formula & symmetry & theory & result \\
\hline
MgAu₅ & P-62m & r²SCAN & ε1 at 633 nm -17; imaginary part of the dielectric function at 633 nm 7.0 \\
MnFe₃Al₂ & Cmmm & r²SCAN & hyperbolic bandwidth 0.00 eV; average interband ε₂ between 800 and 2500 nm 46 \\
Sc3Pt2Au3 & P-62m & r²SCAN & 3d-projected electron count per Sc site in the occupied bands 1.8; scandium 3d band centre (filled states only, Fermi level at zero) -2.86 eV; 5d-projected electron count per Pt site in the occupied bands 9.0; platinum 5d band centre (filled states only, Fermi level at zero) -3.73 eV; 5d-projected electron count per Au site in the occupied bands 9.7; gold 5d band centre (filled states only, Fermi level at zero) -4.77 eV \\
EuHfRh2 & P4/mmm & r²SCAN & unscreened Drude ħω_p 3.67 eV; minimum unscreened plasma energy over polarizations 3.46 eV; first (lowest) plasmon energy 11.50 eV; −ε′/ε″ (633 nm) 0.23; total solar absorptance of an opaque surface 41 %; T_lum (film thickness 10 nm) 34 % \\
C₁₄H₃₂N₆ & P-1 & r2SCAN+rVV10 & convex hull distance ΔE_hull 149 meV per atom; cohesive energy per atom 4.17 eV per atom; theoretical density 1.25 g cm⁻³ \\
BaRhZn₃ & Imma & r²SCAN & CIELAB lightness 72; CIELAB a* (+ red, − green) -3; b* (CIELAB color) 7; colour coordinate C* (CIELAB) 8 \\
BiAl₂Te₄ & P4/nnc & r2SCAN+rVV10 & calculated SOC-corrected minimum direct gap 1.24 eV \\
Hf₅Fe₄Pt & P4/mmm & r²SCAN & magnetic moment 0.00 μB per atom \\
V₄ZnInC₂ & P-6m2 & r²SCAN & ε2^inter(0.5 eV) 42; ε2^inter(0.75 eV) 53; ε2^inter(1 eV) 37; ε2^inter(1.25 eV) 29; ε2^inter(1.5 eV) 22; ε2^inter(2 eV) 27 \\
AuIrS₄ & P2/m & r²SCAN & convex hull distance ΔE_hull 0.0 meV per atom; cohesive energy per atom 4.05 eV per atom; theoretical density 7.56 g cm⁻³; heat of formation with spin-orbit effects included -0.331 eV per atom \\
Ni12ZnGa3 & P4/mmm & r²SCAN & formation energy from the elements -0.23 eV per atom \\
BiScCr₂O₆ & R3 & r2SCAN+U & 6s-projected electron count per Bi site in the occupied bands 1.8; bismuth 6s band centre (filled states only, valence band top at zero) -8.57 eV; 6p-projected electron count per Bi site in the occupied bands 1.2; bismuth 6p band centre (filled states only, valence band top at zero) -4.69 eV; 3d-projected electron count per Sc site in the occupied bands 1.1; scandium 3d band centre (filled states only, valence band top at zero) -3.80 eV \\
Zr₂S₃ & P2₁/m & r²SCAN & worst-axis ρ0λ 199 ×10⁻¹⁶ Ω m² \\
YMg₃Pd & P2₁/m & r²SCAN & hyperbolic bandwidth 0.00 eV; average interband ε₂ between 800 and 2500 nm 49 \\
ZrAgIn & P6₃/mmc & r²SCAN & worst-axis ρ0λ 30.9 ×10⁻¹⁶ Ω m² \\
Y₂Ni₄AuGe₃ & P-4m2 & r²SCAN & ratio of absorption cross-section to particle volume for a small sphere suspended in water at wavelengths of 400 to 700 nm 23 μm²/μm³; ratio of absorption cross-section to particle volume for a small sphere suspended in water at wavelengths of 700 to 1350 nm 7.0 μm²/μm³ \\
TlCo2CrCl8 & R-3 & r2SCAN+U+rVV10 shifted to the HSE06 gap & n⊥c (λ = 589 nm) 2.05; RI at 589 nm (along c) 2.06 \\
CsMnRhCl6 & P312 & r2SCAN+U+rVV10 shifted to the HSE06 gap & n⊥c (λ = 589 nm) 1.87; RI at 589 nm (along c) 1.84 \\
Ru₃Ir & Pmmn & r²SCAN & ε1 at 633 nm 9.9; imaginary part of the dielectric function at 633 nm 48 \\
Zr₂CuAs₃ & P-4m2 & r²SCAN & ratio of absorption cross-section to particle volume for a small sphere suspended in water at wavelengths of 400 to 700 nm 14 μm²/μm³; ratio of absorption cross-section to particle volume for a small sphere suspended in water at wavelengths of 700 to 1350 nm 5.4 μm²/μm³ \\
AgSn(SO₄)₂ & R-3 & r²SCAN & K/μ 2.30; compressional wave velocity 3.96 km s⁻¹; vt 2.07 km s⁻¹; vm 2.32 km s⁻¹; TD 297 K; κ_min 0.83 W m-1 K-1 \\
TlCu₂AsCl₆ & R-3 & HSE06 & calculated minimum direct band gap 3.11 eV; calculated band gap with SOC 2.94 eV; calculated SOC-corrected minimum direct gap 3.01 eV \\
Cu₂PuCl₆ & P2₁/c & r2SCAN+U+rVV10 & spontaneous magnetization 0.22 T \\
WCoNiRu & Pmmm & r²SCAN & R at λ = 450 nm 64 %; R at λ = 550 nm 64 %; R at λ = 633 nm 66 %; R at λ = 650 nm 66 % \\